Crystal  Space group  Case  Theory  DOS near EF (about ±0.4 eV) [states/eV per atom]
tetragonal Nb3Mn2Ru  P4/mmm, no. 123  -  HSE12  0.340
monoclinic Sc4BiTe2Se  P2/m, no. 10  I at the Se position, 1/4 substitution  rMS-RPBEl  0.550
tetragonal Ca2Au3InGa4  P-4m2, no. 115  Cd at the Ga position (site 1 of 3), with 5% cadmium  HSE06  0.366
RhO2  Pa-3  -  GGA-PBEsol  0.641
rhombohedral molybdenum diboride  -  -  r²SCAN-L  0.302
Hf2Nb2TiC5  R3m  neutral Nb vacancy (site 1 of 2), 40-atom cell  HISS  0.185
orthorhombic SrCu2O3  Cmmm, no. 65  -  r²SCAN+SOC  0.305
cubic HfNi4Au  F-43m, no. 216  neutral Au on the Ni site, 24-atom simulation cell  r²SCAN  0.620